Simulation summary

MgHfAs2(10-10) (R-3m, rhombohedral) (6.6 Å film) was studied in LDA, where its electron work function equals 4.99 eV.